Simulation summary

α-PbO2-type GeO2 by DFT (PBEsol) -> E_form -1.7 eV per atom; vs experiment: GeO2 (quartz form, P3121): formation enthalpy = -540.1 kJ/mol (298 K)
RbLuRuH6 (space group F-43m) by vdW-DF2 -> E_form -0.4 eV per atom
NbWCN (space group Amm2) by r2SCAN+SOC -> E_form -0.7 eV per atom
Rb3ScAl2Sb3H3 (space group R3) by PET-OMat-S (machine-learned potential) -> E_form -0.4 eV per atom
NiPtSb2 (space group P-3m1) by DFT (PBEsol) -> E_form -0.4 eV per atom
Ba6STeSe4 (space group C2/m) by DFT (PBEsol) -> E_form -2.0 eV per atom
ordered TiS1.25Te0.75 (space group P3m1) by HSE06 hybrid DFT (remark: doubtful: it includes the strain energy of another functional's geometry) -> E_form -1.2 eV per atom
Mg6La4LiAg (space group Fmm2) by DFT (PBEsol) -> E_form -0.1 eV per atom
KHF2 (space group R-3m) by HSE06 hybrid DFT (remark: doubtful: it includes the strain energy of another functional's geometry) -> E_form -2.4 eV per atom; vs experiment: KHF2 (α, I4/mcm): formation enthalpy = -221.72 kcal/mol (298 K)
BeZn2O3 (space group Imm2) by RPA@r2SCAN -> E_form -2.1 eV per atom
NbIrTiAl (space group F-43m) by RPA@PBEsol (remark: not the ground state; doubtful: it includes the strain energy of another functional's geometry) -> E_form -0.4 eV per atom
Zn6S5Se (space group Pmm2) by DFT (PBEsol) -> E_form -0.8 eV per atom
NaLi3TiS4 (space group P-43m) by DFT (PBEsol) -> E_form -1.3 eV per atom
Ga4N3P (space group Pm) by HSE06 hybrid DFT -> E_form -0.3 eV per atom
As2OSeS (space group P1) by r2SCAN+D3(BJ) -> E_form -0.5 eV per atom
NaTaO2 (space group P63/mmc) by MACE-MPA-0 (machine-learned potential) -> E_form -2.2 eV per atom
Sc2InAlN4 (space group P4mm) by DFT (PBEsol) -> E_form -1.2 eV per atom
Na3PTe4 (space group I-43m) by HSE06 hybrid DFT (remark: doubtful: it includes the strain energy of another functional's geometry) -> E_form -0.6 eV per atom
Ag5Sn (space group R32) by optB88-vdW (remark: doubtful: it includes the strain energy of another functional's geometry) -> E_form 0.0 eV per atom
HfPt2S5Se (space group P3m1) by HSE06+D3(BJ) -> E_form -1.0 eV per atom
BaCoSO (space group P21/m) by rev-vdW-DF2 (remark: doubtful: it includes the strain energy of another functional's geometry) -> E_form -1.6 eV per atom
Ag3NO3S (space group R3c) by MACE-MPA-0 (machine-learned potential) -> E_form -0.5 eV per atom
Ca2NiPtIn4 (space group Amm2) by DFT-LDA (remark: doubtful: it includes the strain energy of another functional's geometry) -> E_form -0.6 eV per atom
KBaHf2O6 (space group Fm-3m) by HSE06 hybrid DFT -> E_form -2.9 eV per atom
Pb3Bi2S6 (space group R-3m) by DFT-LDA -> E_form -0.6 eV per atom
RhZnCu4 (space group F-43m) by r2SCAN meta-GGA -> E_form 0.0 eV per atom
Ba2CaPb3S6 (space group C2/m) by r2SCAN meta-GGA -> E_form -1.5 eV per atom
AlGaNP (space group P1) by DFT-LDA (remark: doubtful: it includes the strain energy of another functional's geometry) -> E_form -0.7 eV per atom
ordered CuS0.5Te0.5 (space group P-4m2) by HSE06 hybrid DFT (remark: doubtful: it includes the strain energy of another functional's geometry) -> E_form -0.1 eV per atom
MgAg2SnS4 (space group I-4) by vdW-DF3-opt2 -> E_form -0.6 eV per atom
LaNi2Sn (space group R-3m) by MS-PBEl -> E_form -0.5 eV per atom
ScAgGa (space group Imm2) by r2SCAN meta-GGA -> E_form -0.5 eV per atom